{"compound": "silicon carbide (SiC)", "space_group": "P63mc", "system": "Nb on Si's site at the C core of the basal 90° Shockley partial, 4H polytype, Burgers vector 1/3⟨1-100⟩, line along ⟨11-20⟩, glide plane (0001), core structure: glide set, with the double-period reconstruction, one defect per 12.3 Å of line", "method": "HSE06 on r²SCAN geometries", "remark": "the same calculation in r2SCAN missed its lab check in Si", "segregation energy to the dislocation with E_F at VBM + 0.49 eV, sign chosen so that positive means attraction [eV]": 0.94, "segregation energy to the dislocation with E_F at VBM + 2.91 eV, sign chosen so that positive means attraction [eV]": 2.91}
{"compound": "GaAs", "space_group": "F-43m", "system": "Ni on Ga's site at the As core of the 90° Shockley partial, Burgers vector 1/6⟨112⟩, line along ⟨110⟩, glide plane (111), core structure: glide set, with the double-period reconstruction, one defect per 16.0 Å of line", "method": "r²SCAN", "remark": "this method missed its lab check in Si; includes the potential of a charged line, which depends on the cell", "E_b to the dislocation (E_b > 0 attractive), E_F at midgap, q_core = -2, q_bulk = -1 [eV]": 0.90, "defect–dislocation binding energy for q = -1, positive for attraction [eV]": 0.86}
{"compound": "Si", "space_group": "Fd-3m", "system": "O on Si's site at the 90° Shockley partial, Burgers vector 1/6⟨112⟩, line along ⟨110⟩, glide plane (111), core structure: glide set, with the single-period reconstruction, one defect per 15.4 Å of line", "method": "r²SCAN", "remark": "this method missed its lab check", "defect–dislocation binding energy for q = 0, positive for attraction [eV]": 2.55}
{"compound": "carbon (C)", "space_group": "Fd-3m", "system": "interstitial C at the perfect 60° dislocation, Burgers vector 1/2⟨110⟩, line along ⟨110⟩, glide plane (111), core structure: glide set, with a 5/7 ring and its core atoms paired along the line, one defect per 10.1 Å of line", "method": "r²SCAN", "remark": "this method missed its lab check in Si", "defect–dislocation binding energy for q = 0, positive for attraction [eV]": 8.15, "defect–dislocation binding energy for q = +1, positive for attraction [eV]": 7.94, "defect–dislocation binding energy for q = -1, positive for attraction [eV]": 9.29}